DFT results

Calculations on phosphorus incorporated on the oxygen sublattice (2-fold site) in wolframite-type InVO4 (12.5% P) with PBEsol+U yield a net spin magnetization integrated over the cell of 1 Bohr magnetons and a largest single-site spin moment (m_max) of 1.010 Bohr magnetons. With M06-SX, we obtain for antimony incorporated on the sulfur sublattice (site 1 of 3) in Pb5SnS3Se3 (space group P3m1, trigonal) (1 in 9) (remark: doubtful) a net spin magnetization integrated over the cell of 0.991 Bohr magnetons. With r2SCAN+D3(BJ)-ATM, we obtain for a neutral F vacancy (5-fold site) in Rb2CuF5 (space group P4/mmm) (32-atom cell) a net spin magnetization integrated over the cell of 1 Bohr magnetons and a largest single-site spin moment (m_max) of 1.155 Bohr magnetons. With rMS-RPBEl, we obtain for phosphorus incorporated on the oxygen sublattice (5-fold site) in Mg6ZrO8 (space group Fm-3m, cubic) (1 in 32) a net spin magnetization integrated over the cell of 0.998 Bohr magnetons and a largest single-site spin moment (m_max) of 0.354 Bohr magnetons. Calculations on selenium incorporated on the phosphorus sublattice (next to 2 Al and 2 B) in AlB2P2As (space group C2, monoclinic) (1 in 12) with GGA-PBEsol (remark: doubtful) yield a net spin magnetization integrated over the cell of 0.106 Bohr magnetons and a largest single-site spin moment (m_max) of 0.020 Bohr magnetons. Calculations on cobalt incorporated on the magnesium sublattice in rock-salt MgO (1 in 27) with optPBE-vdW yield a net spin magnetization integrated over the cell of 3 Bohr magnetons and a largest single-site spin moment (m_max) of 2.531 Bohr magnetons. Calculations on a neutral F interstitial in K3Ta2NbO9 (space group Cmmm) (30-atom cell) with r2SCAN+rVV10 (remark: doubtful: the cell isn't fully relaxed) yield a net spin magnetization integrated over the cell of 1 Bohr magnetons and a largest single-site spin moment (m_max) of 0.694 Bohr magnetons. Calculations on tin incorporated on the bismuth sublattice in BiTeO3I (space group P2_1/c, monoclinic) (1 in 4) with rVV10 yield a net spin magnetization integrated over the cell of 0.993 Bohr magnetons and a largest single-site spin moment (m_max) of 0.184 Bohr magnetons. With r²SCAN, we obtain for arsenic incorporated on the tellurium sublattice (next to 3 In) in AgIn5Te8 (space group P-42m, tetragonal) (1 in 16) (remark: doubtful) a net spin magnetization integrated over the cell of 0.333 Bohr magnetons and a largest single-site spin moment (m_max) of 0.092 Bohr magnetons. With r²SCAN, we obtain for Y substituting for Nb in B-Nb2O5 (space group C2/c) (12.5% Y) a net spin magnetization integrated over the cell of 2 Bohr magnetons and a largest single-site spin moment (m_max) of 0.665 Bohr magnetons. Calculations on a neutral P vacancy in LiSrP (space group P63/mmc) (24-atom cell) with mBJ (remark: doubtful: the moment doesn't fit the electron count, so bands are partly filled on this k-mesh) yield a net spin magnetization integrated over the cell of 0.853 Bohr magnetons and a largest single-site spin moment (m_max) of 0.027 Bohr magnetons. With rMS-RPBEl, we obtain for a neutral arsenic vacancy (site 3 of 3) in Al7P2As5 (space group Imm2, orthorhombic) (28-atom cell) a net spin magnetization integrated over the cell of 1.001 Bohr magnetons and a largest single-site spin moment (m_max) of 0.067 Bohr magnetons. Calculations on a neutral manganese-on-lanthanum antisite in LaMnO3 (space group Pnma, orthorhombic) (40-atom cell) with r²SCAN yield a net spin magnetization integrated over the cell of 36 Bohr magnetons and a largest single-site spin moment (m_max) of 4.296 Bohr magnetons. Calculations on Er substituting for Al in AlN (space group Fm-3m) (12.5% Er) with MS0 yield a net spin magnetization integrated over the cell of 3 Bohr magnetons and a largest single-site spin moment (m_max) of 2.870 Bohr magnetons. Calculations on Pb substituting for Li (8-fold site) in Li9NS3 (space group Pm-3m) (1 in 36) with r²SCAN yield a net spin magnetization integrated over the cell of 0.906 Bohr magnetons and a largest single-site spin moment (m_max) of 0.071 Bohr magnetons. Calculations on tin incorporated on the tantalum sublattice in monoclinic LaTaO4 (space group P2_1/c, monoclinic) (1 in 4) with LDA yield a net spin magnetization integrated over the cell of 0.983 Bohr magnetons and a largest single-site spin moment (m_max) of 0.137 Bohr magnetons. With GGA-PBEsol, we obtain for a neutral gallium vacancy (next to 1 In and 3 Te) in a sheet of In2GaTeSe2 (36-atom cell) (remark: doubtful) a net spin magnetization integrated over the cell of 0.500 Bohr magnetons and a largest single-site spin moment (m_max) of 0.155 Bohr magnetons. With LMBJ, we obtain for iron incorporated on the calcium sublattice in cubic CaSiO3 perovskite (1 in 8) a net spin magnetization integrated over the cell of 4 Bohr magnetons and a largest single-site spin moment (m_max) of 3.766 Bohr magnetons. Calculations on tungsten incorporated on the yttrium sublattice in beta-Y2Si2O7 (space group C2/m, monoclinic) (1 in 6) with GGA-PBEsol yield a net spin magnetization integrated over the cell of 3 Bohr magnetons and a largest single-site spin moment (m_max) of 1.635 Bohr magnetons. Calculations on gallium incorporated on the germanium sublattice in MnGeO3 (space group C2/c, monoclinic) (1 in 8) with r²SCAN (remark: not the ground state) yield a net spin magnetization integrated over the cell of 39 Bohr magnetons and a largest single-site spin moment (m_max) of 4.352 Bohr magnetons. Calculations on indium incorporated on the ruthenium sublattice in SrRu2O6 (space group P-31m, trigonal) (16.7% In) with GGA-PBEsol (remark: doubtful: the moment doesn't fit the electron count, so bands are partly filled on this k-mesh) yield a net spin magnetization integrated over the cell of 1.287 Bohr magnetons and a largest single-site spin moment (m_max) of 0.712 Bohr magnetons. With vdW-DF2, we obtain for V substituting for Zn (site 3 of 8) in ZnS (space group P3m1) (1 in 24) a net spin magnetization integrated over the cell of 2.991 Bohr magnetons and a largest single-site spin moment (m_max) of 2.373 Bohr magnetons. Calculations on a neutral native sodium interstitial in NaAlP2S6 (space group Fdd2, orthorhombic) (40-atom cell) with TM (remark: doubtful) yield a net spin magnetization integrated over the cell of 0.498 Bohr magnetons and a largest single-site spin moment (m_max) of 0.031 Bohr magnetons. With r2SCAN+rVV10, we obtain for a neutral oxygen vacancy (site 2 of 4) in Ba2MnAs2O8 (space group P-1, triclinic) (26-atom cell) (remark: doubtful: it relaxed to a cell whose proportions differ from the given one's by over 8%) a net spin magnetization integrated over the cell of 10 Bohr magnetons and a largest single-site spin moment (m_max) of 4.258 Bohr magnetons. With DD-RSH-CAM, we obtain for rubidium incorporated on the strontium sublattice in SrH4N2 (space group Fddd, orthorhombic) (1 in 4) (remark: doubtful) a net spin magnetization integrated over the cell of 1 Bohr magnetons. With HSE06, we obtain for a neutral titanium vacancy (site 1 of 2) in Zn2Ti3O8 (space group C2/m, monoclinic) (26-atom cell) a net spin magnetization integrated over the cell of 4 Bohr magnetons and a largest single-site spin moment (m_max) of 0.705 Bohr magnetons. Calculations on Mn substituting for Cu in delafossite CuGaO2 (space group R-3m) (25% Mn) with PBEsol+SOC yield a net spin magnetization integrated over the cell of 4.031 Bohr magnetons, a largest single-site spin moment (m_max) of 3.765 Bohr magnetons and a maximum absolute local orbital moment of 0.018 Bohr magnetons. Calculations on a neutral I-on-Pb antisite (site 2 of 3) in Pb3TeO4I2 (space group C2) (30-atom cell) with r2SCAN+rVV10 yield a net spin magnetization integrated over the cell of 1 Bohr magnetons and a largest single-site spin moment (m_max) of 0.310 Bohr magnetons. With PBEsol+D3(BJ), we obtain for a neutral Zn vacancy (site 1 of 2) in HgZn4Te5 (space group I-4m2) (30-atom cell) (remark: doubtful: the moment doesn't fit the electron count, so bands are partly filled on this k-mesh) a net spin magnetization integrated over the cell of 0.562 Bohr magnetons and a largest single-site spin moment (m_max) of 0.041 Bohr magnetons. With r²SCAN, we obtain for phosphorus incorporated on the oxygen sublattice (site 4 of 6) in In2CrMnO6 (space group P1, triclinic) (1 in 18) a net spin magnetization integrated over the cell of 20 Bohr magnetons and a largest single-site spin moment (m_max) of 3.506 Bohr magnetons. With PBEsol+SOC, we obtain for sodium incorporated on the titanium sublattice in lithium niobate-type MgTiO3 (1 in 8) a net spin magnetization integrated over the cell of 3 Bohr magnetons, a largest single-site spin moment (m_max) of 0.521 Bohr magnetons and a maximum absolute local orbital moment of 0.005 Bohr magnetons. With MVS, we obtain for a neutral hydrogen vacancy in YC3O6H3 (space group R3m, rhombohedral) (26-atom cell) a net spin magnetization integrated over the cell of 1.001 Bohr magnetons and a largest single-site spin moment (m_max) of 0.360 Bohr magnetons.